DFT results

O vacancy with added 2 H near the interface of amorphous SiO2 on amorphous InGaZnO4 (model 2), 0.5 Å into the amorphous InGaZnO4 from interface 2
functional: HISS
remark: one site in one model; the defect moves or rebonds away from this site; a lower structure may be missing; the passivant doesn't stay bonded at the defect; a nearby site is lower; a lower state of another sort isn't counted; includes a wider rearrangement of the stack; an unsure charge correction; not checked against measurements
defect passivation energy, H2 molecule reference, mid-gap Fermi level of amorphous InGaZnO4 (negative = energy released): -2.75 eV